PBE+D3(BJ) gives an atomically thin sheet of In2 Se1 Te1 (remark: doubtful) an IP of 5.29 eV. rev-vdW-DF2 gives an atomically thin sheet of S2 Zr1 (180°-twisted bilayer, S-on-Zr stacking) (remark: doubtful) an IP of 6.55 eV. PBEsol+D3 gives an atomically thin sheet of Bi1 Sb1 Se1 Te2 (180°-twisted bilayer, Te-on-Sb stacking) (remark: doubtful) an IP of 5.03 eV. DFT (r2SCAN) gives an atomically thin sheet of In1 Sb1 Se2 Te1 (remark: doubtful) an IP of 5.90 eV. DFT (r2SCAN) gives an atomically thin sheet of Hf1 S1 Te1 (bilayer, parallel stacking, S above a hollow site) an IP of 5.45 eV. hybrid DFT (HSE06) gives an atomically thin sheet of In1 Te1 an IP of 5.88 eV. hybrid DFT (HSE06) gives an atomically thin sheet of In1 Se1 (parallel bilayer, Se-on-Se stacking) an IP of 6.18 eV. HSEsol predicts that a sheet of SnSSe (two layers, turned 180°, Se over Sn) (remark: doubtful) has an IP of 6.91 eV. rVV10 gives a sheet of InGaS2 (two layers, parallel, S over S) (remark: doubtful) an IP of 6.52 eV. HSE06@PBE gives an atomically thin sheet of Mo1 Te2 (parallel bilayer, Te-on-Te stacking) an IP of 4.95 eV. rev-vdW-DF2 predicts that a sheet of HgGeSe2 (two layers, turned 180°, Se over Se) (remark: doubtful) has an IP of 5.61 eV. SCAN predicts that a sheet of WS2 (two layers, turned 180°, S over W) has an IP of 5.57 eV. DFT (LDA) gives an atomically thin sheet of Cd1 F2 (parallel bilayer, F-on-F stacking) an IP of 9.18 eV. HSE06@PBE gives a sheet of GaSe (two layers, turned 180°, Se over a hollow) an IP of 5.84 eV. PBE+D3(BJ) gives an atomically thin sheet of S2 Sn1 (bilayer, parallel stacking, S above subsurface S) an IP of 6.73 eV. r2SCAN+D3(BJ)-ATM gives a sheet of InGaSTe (two layers, turned 180°, S over Ga) (remark: doubtful) an IP of 4.94 eV.